formula	system	functional	central-atom-to-ligand Ga-Br distance [angstrom]	central-atom-to-ligand Ga-N distance [angstrom]	IAO charge on the central Ga [e]	Bader charge of the central Ga atom [e]
gaseous GaBr3(py)	py: pyridine	PBE0-D3(BJ)	2.301	2.043	0.59	1.50